DFT results

1. restructured model of amorphous Si3N4 containing NH2 and NH, one impact of a neutral 50 eV Ar atom, incident at 75° from the normal, on a line that passes 0.93 Å from H 0.8 Å below the top and 1.55 Å from N 1.4 Å below the top, slab at 0 K, depths below the host's highest atom, negative above it: r2SCAN molecular dynamics (remark: one trajectory, not a mean; a learned potential made the glass) E_kin,proj(t = 0.8 fs) 50.05 eV, E_kin,proj(t = 5 fs) 50.00 eV, E_kin,proj(t = 9.2 fs) 49.59 eV, E_kin,proj(t = 13.4 fs) 47.52 eV, E_kin,proj(t = 17.8 fs) 42.98 eV, E_kin,proj(t = 18.6 fs) 42.25 eV
2. fluorinated monoclinic HfO2(-111), with 18.3 F per nm², one impact of a neutral 75 eV Ar atom, incident along the normal, aimed at a point 0.1 Å from the middle of the widest gap between the top atoms, on a line that passes 1.73 Å from F 1.0 Å above the top and 1.85 Å from F 0.3 Å above the top, slab at 0 K, depths below the host's highest atom, negative above it: r2SCAN molecular dynamics (remark: one trajectory, not a mean) E_kin,proj(t = 25.5 fs) 32.77 eV, E_kin,proj(t = 36.9 fs) 18.91 eV, E_kin,proj(t = 44.3 fs) 18.45 eV, E_kin,proj(t = 51.9 fs) 18.32 eV, E_kin,proj(t = 65.8 fs) 18.17 eV
3. freestanding monolayer h-BN, one impact of a neutral 25 eV Ne atom, incident along the normal, aimed at a point 0.1 Å from the highest B atom, on a line that passes 0.10 Å from B at the top and 1.38 Å from N at the top, slab at 0 K, depths below the host's highest atom, negative above it: r2SCAN molecular dynamics (remark: one trajectory, not a mean) E_kin,proj(t = 0.8 fs) 25.00 eV, E_kin,proj(t = 5 fs) 24.82 eV, E_kin,proj(t = 9.3 fs) 23.21 eV, E_kin,proj(t = 14.5 fs) 11.98 eV, E_kin,proj(t = 16.4 fs) 4.63 eV, E_kin,proj(t = 34.2 fs) 1.56 eV
4. (100)-oriented Si slab with a 2×1 reconstruction and every dimer atom singly terminated by Br, one impact of a neutral 25 eV Cl atom, incident along the normal, aimed at a point 0.1 Å from the highest Si atom, on a line that passes 0.77 Å from Br 2.1 Å above the top and 0.10 Å from Si at the top, slab at 0 K, depths below the host's highest atom, negative above it: r2SCAN molecular dynamics (remark: one trajectory, not a mean) E_kin,proj(t = 31.7 fs) 10.11 eV, E_kin,proj(t = 40.2 fs) 9.87 eV, E_kin,proj(t = 66.3 fs) 3.51 eV, E_kin,proj(t = 96 fs) 3.53 eV, E_kin,proj(t = 110.3 fs) 3.54 eV, E_kin,proj(t = 139.1 fs) 3.52 eV
5. pristine Mo(110), one impact of a neutral 50 eV Ar atom, incident at 75° from the normal, on a line that passes 1.83 Å from Mo at the top and 1.43 Å from Mo at the top, slab at 0 K, depths below the host's highest atom, negative above it: r2SCAN molecular dynamics (remark: one trajectory, not a mean) E_kin,proj(t = 0.8 fs) 49.90 eV, E_kin,proj(t = 5 fs) 49.89 eV, E_kin,proj(t = 9.2 fs) 49.87 eV, E_kin,proj(t = 13.4 fs) 49.84 eV, E_kin,proj(t = 17.6 fs) 49.83 eV, E_kin,proj(t = 21.8 fs) 49.82 eV
6. clean MgO(100) surface, one impact of a neutral 25 eV Ar atom, incident along the normal, aimed at a point 0.1 Å from the highest atom, which is O, on a line that passes 0.09 Å from O at the top and 0.10 Å from Mg 2.1 Å below the top, slab at 0 K, at the moment of the greatest force on the projectile: r2SCAN molecular dynamics (remark: the total energy wasn't well conserved; one trajectory, not a mean) E_kin of the projectile 11.74 eV
7. bare Si0.5Ge0.5(100), with buckled dimers (p(2×2)), one impact of a neutral 50 eV Ar atom, incident at 55° from the normal, on a line that passes 1.65 Å from Ge at the top and 1.99 Å from Ge 1.5 Å below the top, slab at 0 K, depths below the host's highest atom, negative above it: r2SCAN molecular dynamics (remark: one trajectory, not a mean) E_kin,proj(t = 121.2 fs) 34.95 eV
8. reconstructed F-terminated a-Al2O3 surface, one impact of a neutral 15 eV Ar atom, incident along the normal, aimed at a point 0.1 Å from the middle of the widest gap between the top atoms, on a line that passes 0.39 Å from Al 1.4 Å below the top and 1.55 Å from O 0.9 Å below the top, slab at 0 K, depths below the host's highest atom, negative above it: r2SCAN molecular dynamics (remark: one trajectory, not a mean; a learned potential made the glass) E_kin,proj(t = 71.8 fs) 1.72 eV, E_kin,proj(t = 92.3 fs) 1.91 eV, E_kin,proj(t = 114.8 fs) 1.92 eV
9. clean TiN(100) surface, one impact of a neutral 15 eV Ar atom, incident along the normal, aimed at a point 0.1 Å from the highest Ti atom, on a line that passes 0.10 Å from Ti 0.2 Å below the top and 0.10 Å from N 2.2 Å below the top, slab at 0 K, depths below the host's highest atom, negative above it: r2SCAN molecular dynamics (remark: one trajectory, not a mean) E_kin,proj(t = 59.7 fs) 1.97 eV, E_kin,proj(t = 79.3 fs) 2.52 eV, E_kin,proj(t = 99 fs) 2.66 eV, E_kin,proj(t = 115.8 fs) 2.64 eV, E_kin,proj(t = 132.6 fs) 2.63 eV, E_kin,proj(t = 152.3 fs) 2.62 eV
10. α-cristobalite SiO2(101) with 4.9 single silanols per nm², after adding 2.5 HCl per nm², one impact of a neutral 50 eV Ar atom, incident along the normal, on a line that passes 1.64 Å from O 0.3 Å below the top and 1.97 Å from H at the top, slab at 0 K, depths below the host's highest atom, negative above it: r2SCAN molecular dynamics (remark: one trajectory, not a mean) E_kin,proj(t = 0.8 fs) 50.01 eV, E_kin,proj(t = 5 fs) 49.98 eV, E_kin,proj(t = 9.2 fs) 49.92 eV, E_kin,proj(t = 13.4 fs) 49.82 eV, E_kin,proj(t = 17.6 fs) 49.30 eV, E_kin,proj(t = 21.8 fs) 47.33 eV